DFT results

When Sr₂VF₆ (#14) is calculated with r²SCAN+U, the me* (DOS) is 0.34 m_e, the CB effective density of states at 300 K is 4.9e+18 cm^-3, the energy difference from the first conduction band to the next with the same spin is 1.10 eV, the separation between Ec↑ and Ec↓ is 0.20 eV, the DOS effective mass m*_DOS (holes) is 30 m_e and the valence-band effective DOS at 300 K is 4.1e+21 cm^-3.

When K2NiF4-type Cs₂CdCl₄ is calculated with r²SCAN+rVV10, the me* (DOS) is 0.53 m_e, the CB effective density of states at 300 K is 9.7e+18 cm^-3, the energy separation to the next conduction band is 2.08 eV, the effective mass of a hole (m*h) is 1.5 m_e, the DOS effective mass m*_DOS (holes) is 3.2 m_e and the valence-band effective DOS at 300 K is 1.4e+20 cm^-3.

When 4H-ZnSe (#186) is calculated with r2SCAN meta-GGA, the me* (DOS) is 0.13 m_e, the CB effective density of states at 300 K is 1.2e+18 cm^-3, the energy separation to the next conduction band is 0.96 eV, the effective mass of a hole (m*h) is 0.98 m_e, the DOS effective mass m*_DOS (holes) is 1.6 m_e and the valence-band effective DOS at 300 K is 4.9e+19 cm^-3. Experiment gives ZnSe (zincblende, F-43m) a hole mass of 0.6 m_e.

When Ce3OsI3 (P21/m) is calculated with r²SCAN+rVV10, the me* (DOS) is 4.0 m_e, the CB effective density of states at 300 K is 2e+20 cm^-3, the energy difference from the first conduction band to the next with the same spin is 0.00 eV, the effective mass of a hole (m*h) is 11 m_e, the DOS effective mass m*_DOS (holes) is 8.2 m_e and the valence-band effective DOS at 300 K is 5.9e+20 cm^-3.

We ran r²SCAN+rVV10 on AuSnAsTe₃ (#11) and found that its me* (DOS) is 0.57 m_e, its CB effective density of states at 300 K is 1.1e+19 cm^-3, its energy separation to the next conduction band is 0.49 eV, its effective mass of a hole (m*h) is 0.30 m_e, its DOS effective mass m*_DOS (holes) is 1.4 m_e and its valence-band effective DOS at 300 K is 4.2e+19 cm^-3.

We ran r²SCAN+U on Ag2FeCrO4 (P-3m1) and found that its me* (DOS) is 0.75 m_e, its CB effective density of states at 300 K is 1.6e+19 cm^-3, its energy difference from the first conduction band to the next with the same spin is 0.25 eV, its separation between Ec↑ and Ec↓ is 0.19 eV, its effective mass of a hole (m*h) is 2.6 m_e and its DOS effective mass m*_DOS (holes) is 2.0 m_e.

We ran r²SCAN+rVV10 on Ba₂IBrF₂ (#99) and found that its me* (DOS) is 0.53 m_e, its CB effective density of states at 300 K is 9.7e+18 cm^-3, its energy separation to the next conduction band is 0.75 eV, its effective mass of a hole (m*h) is 2.2 m_e, its DOS effective mass m*_DOS (holes) is 4.0 m_e and its valence-band effective DOS at 300 K is 2e+20 cm^-3.

When BiMnSe₂Br (#12) is calculated with r²SCAN+rVV10, the me* (DOS) is 0.49 m_e, the CB effective density of states at 300 K is 8.6e+18 cm^-3, the energy difference from the first conduction band to the next with the same spin is 0.38 eV, the effective mass of a hole (m*h) is 0.74 m_e, the DOS effective mass m*_DOS (holes) is 1.7 m_e and the valence-band effective DOS at 300 K is 5.6e+19 cm^-3.

When SrCrF₆ (#225) is calculated with r²SCAN+U, the me* (DOS) is 5.4 m_e, the CB effective density of states at 300 K is 3.1e+20 cm^-3, the energy difference from the first conduction band to the next with the same spin is 2.79 eV, the separation between Ec↑ and Ec↓ is 1.50 eV, the effective mass of a hole (m*h) is 17 m_e and the DOS effective mass m*_DOS (holes) is 14 m_e.

We ran r2SCAN meta-GGA on BaIn₂O₄ (#11) and found that its me* (DOS) is 0.34 m_e, its CB effective density of states at 300 K is 5e+18 cm^-3, its energy separation to the next conduction band is 1.89 eV, its effective mass of a hole (m*h) is 2.7 m_e, its DOS effective mass m*_DOS (holes) is 4.7 m_e and its valence-band effective DOS at 300 K is 2.6e+20 cm^-3.

We ran r²SCAN+rVV10 on Ba₈P₃NBr₄ (#166) and found that its me* (DOS) is 0.91 m_e, its CB effective density of states at 300 K is 2.2e+19 cm^-3, its energy separation to the next conduction band is 0.01 eV, its effective mass of a hole (m*h) is 7.0 m_e, its DOS effective mass m*_DOS (holes) is 8.3 m_e and its valence-band effective DOS at 300 K is 6e+20 cm^-3.

We ran r2SCAN meta-GGA on green phase BaGd₂CuO₅ and found that its me* (DOS) is 16 m_e, its CB effective density of states at 300 K is 1.6e+21 cm^-3, its energy difference from the first conduction band to the next with the same spin is 0.00 eV, its effective mass of a hole (m*h) is 5.1 m_e, its DOS effective mass m*_DOS (holes) is 8.7 m_e and its valence-band effective DOS at 300 K is 6.4e+20 cm^-3.

We ran r²SCAN+rVV10 on NaLiHgBr₄ (#74) and found that its me* (DOS) is 0.29 m_e, its CB effective density of states at 300 K is 3.8e+18 cm^-3, its energy separation to the next conduction band is 0.18 eV, its effective mass of a hole (m*h) is 1.8 m_e, its DOS effective mass m*_DOS (holes) is 3.5 m_e and its valence-band effective DOS at 300 K is 1.6e+20 cm^-3.

We ran r²SCAN+rVV10 on Li₃(NH₃)₁₂AsSe₄ (#217) and found that its me* (DOS) is 8.8 m_e, its CB effective density of states at 300 K is 6.5e+20 cm^-3, its energy separation to the next conduction band is 1.21 eV, its DOS effective mass m*_DOS (holes) is 44 m_e, its valence-band effective DOS at 300 K is 7.4e+21 cm^-3 and its VB1–VB2 splitting is 0.00 eV.

When ErP₃O₉ (#9) is calculated with r2SCAN meta-GGA, the me* (DOS) is 0.54 m_e, the CB effective density of states at 300 K is 1e+19 cm^-3, the energy separation to the next conduction band is 1.03 eV, the effective mass of a hole (m*h) is 7.5 m_e, the DOS effective mass m*_DOS (holes) is 10 m_e and the valence-band effective DOS at 300 K is 8.1e+20 cm^-3.

We ran r2SCAN meta-GGA on K₂TcBr₂F₄ (#12) and found that its me* (DOS) is 11 m_e, its CB effective density of states at 300 K is 9.2e+20 cm^-3, its energy difference from the first conduction band to the next with the same spin is 0.00 eV, its effective mass of a hole (m*h) is 15 m_e, its DOS effective mass m*_DOS (holes) is 14 m_e and its valence-band effective DOS at 300 K is 1.4e+21 cm^-3.

We ran r²SCAN+rVV10 on Ba₃PrInS₆ (#167) and found that its me* (DOS) is 0.54 m_e, its CB effective density of states at 300 K is 1e+19 cm^-3, its energy separation to the next conduction band is 0.17 eV, its effective mass of a hole (m*h) is 2.3 m_e, its DOS effective mass m*_DOS (holes) is 7.2 m_e and its valence-band effective DOS at 300 K is 4.9e+20 cm^-3.

We ran r2SCAN meta-GGA on Li₄Ca₃Sn₂N₆ (#12) and found that its me* (DOS) is 0.29 m_e, its CB effective density of states at 300 K is 4e+18 cm^-3, its energy separation to the next conduction band is 2.03 eV, its effective mass of a hole (m*h) is 1.0 m_e, its DOS effective mass m*_DOS (holes) is 1.9 m_e and its valence-band effective DOS at 300 K is 6.3e+19 cm^-3.

We ran r2SCAN meta-GGA on TlY(CO₃)₂ (#15) and found that its me* (DOS) is 2.5 m_e, its CB effective density of states at 300 K is 1e+20 cm^-3, its energy separation to the next conduction band is 0.10 eV, its effective mass of a hole (m*h) is 2.2 m_e, its DOS effective mass m*_DOS (holes) is 3.8 m_e and its valence-band effective DOS at 300 K is 1.9e+20 cm^-3.

When RbTl₂F₈ (#12) is calculated with r2SCAN meta-GGA, the me* (DOS) is 2.2 m_e, the CB effective density of states at 300 K is 8.2e+19 cm^-3, the energy difference from the first conduction band to the next with the same spin is 3.53 eV, the separation between Ec↑ and Ec↓ is 1.59 eV, the effective mass of a hole (m*h) is 3.0 m_e and the DOS effective mass m*_DOS (holes) is 4.5 m_e.

We ran r²SCAN+rVV10 on Cd(BF₄)Br (#12) and found that its me* (DOS) is 0.57 m_e, its CB effective density of states at 300 K is 1.1e+19 cm^-3, its energy separation to the next conduction band is 1.01 eV, its effective mass of a hole (m*h) is 5.4 m_e, its DOS effective mass m*_DOS (holes) is 13 m_e and its valence-band effective DOS at 300 K is 1.2e+21 cm^-3.

We ran r²SCAN+rVV10 on Rb2CuGeCl5 (Cmc21) and found that its me* (DOS) is 2.3 m_e, its CB effective density of states at 300 K is 8.8e+19 cm^-3, its energy separation to the next conduction band is 0.01 eV, its effective mass of a hole (m*h) is 2.7 m_e, its DOS effective mass m*_DOS (holes) is 7.3 m_e and its valence-band effective DOS at 300 K is 5e+20 cm^-3.

When RbCaNbS₄ (#11) is calculated with r²SCAN+rVV10, the me* (DOS) is 1.8 m_e, the CB effective density of states at 300 K is 6.3e+19 cm^-3, the energy separation to the next conduction band is 0.22 eV, the effective mass of a hole (m*h) is 1.5 m_e, the DOS effective mass m*_DOS (holes) is 3.4 m_e and the valence-band effective DOS at 300 K is 1.6e+20 cm^-3.

We ran r²SCAN+rVV10 on Se₂Br (#12) and found that its me* (DOS) is 0.81 m_e, its CB effective density of states at 300 K is 1.8e+19 cm^-3, its energy separation to the next conduction band is 0.35 eV, its effective mass of a hole (m*h) is 0.56 m_e, its DOS effective mass m*_DOS (holes) is 0.79 m_e and its valence-band effective DOS at 300 K is 1.7e+19 cm^-3.